DFT results

AuCuAl intermetallic (No. 40)
functional: EAM (force field)
bulk modulus: 110 GPa

Y<sub>2</sub>TiIn<sub>2</sub> intermetallic (No. 71)
functional: HSEsol
net magnetic moment: 0.44 μB per atom

monoclinic gallium sesquioxide, +1.5% biaxial strain in the (010) plane
functional: PBEsol
energy relative to the unstrained cell: 4.791 meV/atom
mean in-plane stress, positive in tension: 5.039 GPa

AlAg<sub>2</sub>AsS<sub>4</sub> (No. 1), +0.8% biaxial strain in the (001) plane
functional: r2SCAN
theoretical band gap: 1.36 eV

barium gold silicide BaAu<sub>2</sub>Si<sub>2</sub> (No. 139)
functional: PBEsol
remark: without LO-TO splitting
highest zone-center phonon frequency: 313 cm⁻¹

lead palladium platinum oxide PbPdPt<sub>2</sub>O<sub>6</sub> (No. 65)
functional: PBEsol
density of states within about 0.2 eV of the Fermi level: 0.441 states/eV per atom
shear modulus (Hill average): 54.81 GPa
Young's modulus (Hill average): 150.3 GPa
Poisson's ratio (Hill average): 0.371
longitudinal speed of sound in a polycrystal: 4.990 km/s
transverse speed of sound in a polycrystal: 2.258 km/s

NaGeAs (No. 160)
functional: PBEsol
remark: without LO-TO splitting
highest zone-center phonon frequency: 270 cm⁻¹

Cr3Ge (Pm-3n), -1.5% biaxial strain in the (111) plane
functional: PBEsol
lowest optical phonon at the zone centre (negative if imaginary): 164.0 cm⁻¹

rutile iridium(IV) oxide, -1% uniaxial strain along [100]
functional: HISS
density of states within about 0.2 eV of the Fermi level: 0.358 states/eV per atom
energy relative to the unstrained cell: 0.435 meV/atom
uniaxial stress, positive in tension: -1.334 GPa

Ta2ZrTiN4 (P3m1)
functional: PBEsol
density of states within about 0.2 eV of the Fermi level: 0.355 states/eV per atom
shear modulus (Hill average): 168.9 GPa
Young's modulus (Hill average): 429.8 GPa
elastic constant C11: 582.2 GPa
elastic constant C12: 183.1 GPa
elastic constant C13: 172.1 GPa

Mg2VO3 (C2/m)
functional: vdW-DF-cx+U
net magnetic moment: 0.00 μB per atom

VIr<sub>2</sub>Zn intermetallic (No. 123), at 8 GPa
functional: PBEsol
volume: 13.1 Å³ per atom

Cu3Si (I4/mmm)
functional: PET-MAD-S 1.6 (machine-learned potential)
volume: 11.6 Å³ per atom

Sc2AlN3 (Immm)
functional: HSEsol
theoretical band gap: 1.47 eV

L10 FeNi, +1% biaxial strain in the (110) plane
functional: vdW-DF2
theoretical band gap: 0.00 eV

beta-molybdenum monoboride
functional: OFR2
density of states within about 0.2 eV of the Fermi level: 0.444 states/eV per atom
mean Fermi velocity: 5.850 10⁵ m/s